DFT results

r2SCAN meta-GGA run on TlAl7Te16O44 [P1] finished: theoretical energy band gap = 3.27 eV
HSE06 hybrid DFT run on Sr3PbI8 [P63mc] finished: theoretical smallest direct gap = 4.29 eV, theoretical band gap including spin-orbit coupling = 3.30 eV